{"formula": "HfAg2S2Se", "sg": "C2/m", "xc": "PET-OMAD-S (machine-learned potential)", "bulk modulus B [GPa]": 35}
{"formula": "AuRhTa", "sg": "I4mm", "case": "-1.2% biaxial strain in the (001) plane", "xc": "r²SCAN", "out-of-plane strain ε_⊥ for the (001) orientation [%]": 1.238}
{"formula": "C3H6N8", "sg": "P-1", "case": "+2% biaxial strain in the (001) plane", "xc": "rVV10", "remark": "doubtful", "conduction-band effective mass [m0]": 4.70}
{"formula": "SrHOI", "sg": "P63mc", "xc": "SevenNet-0 (machine-learned potential)", "minimum optical phonon frequency ω_min at the Γ point (imaginary modes negative) [cm^-1]": 28.01}
{"formula": "PbMoO2", "sg": "P3m1", "xc": "LDA", "density of states within about 0.2 eV of the Fermi energy [states/eV per atom]": 0.437, "mean magnitude of the group velocity on the Fermi surface [10⁵ m/s]": 5.299}
{"formula": "Cu6Pd2AuPt3", "sg": "I4mm", "case": "-1.5% biaxial strain in the (100) plane", "xc": "r²SCAN", "E_strained − E_unstrained [meV per atom]": 4.706, "⟨σ_∥⟩ (tension positive) [GPa]": -3.721}
{"formula": "Ir2Ti3Zr3", "sg": "R32", "xc": "HISS", "volume [Å³ per atom]": 17.7}
{"formula": "SnAl6Ag", "sg": "P4/mmm", "xc": "PET-MAD-S 1.6 (machine-learned potential)", "volume [Å³ per atom]": 17.3}
{"formula": "V3W5", "sg": "Cmmm", "xc": "r²SCAN", "formation energy from the elements [eV/atom]": -0.09}
{"formula": "CoFeMn2C4", "sg": "I-4", "case": "-2.4% uniaxial strain along [001]", "xc": "HSE06", "remark": "doubtful", "E_strained − E_unstrained [meV per atom]": 1.937, "uniaxial tensile stress (negative in compression) [GPa]": -2.546}
{"formula": "BaKP", "sg": "F-43m", "case": "+1.2% biaxial strain in the (110) plane", "xc": "HSE06", "remark": "doubtful", "harmonic mean of the directional hole effective masses [m0]": 1.282}
{"formula": "Rb3KBe2Pb2", "sg": "Pm", "xc": "r²SCAN", "mass density [g/cm³]": 4.091, "nearest-neighbor distance averaged over all atoms [Å]": 3.047, "lattice constant a [Å]": 6.667, "cell parameter along the b axis [Å]": 6.626, "lattice parameter c [Å]": 7.137, "interaxial angle β in the conventional cell [deg]": 110.4}